DFT results

formula & case & functional & remark & result \\
\hline
defect complex of an oxygen vacancy and an added chlorine atom near the a-HfO$_{2}$/a-SiO$_{2}$ heterointerface & distance from interface 1 into the amorphous HfO$_{2}$: 1.2 Å & TASK & one site in one model; a metastable level in HSE06; the glass itself may hold the carrier; the same calculation in HSE06 missed its lab check & transition level above valence band of amorphous HfO2 (0/-1) 4.40 eV \\
O_i near the a-HfO$_{2}$/a-Al$_{2}$O$_{3}$ interface & a-HfO$_{2}$ side, 1.8 Å from interface 1, nearest neighbors 2 Al and 1 O (q = +2), 4 Al (q = -2) & hybrid DFT (HSE06) & one site in one model; the glass itself may hold the carrier; the defect moves or rebonds away from this site; its depth differs with its charge; this method missed its lab check & transition level above valence band of amorphous HfO2 (+2/0) 0.71 eV; transition level below conduction band of amorphous HfO2 (+2/0) 4.85 eV; transition level above valence band of amorphous Al2O3 (+2/0) 0.85 eV; transition level below conduction band of amorphous Al2O3 (+2/0) 4.59 eV \\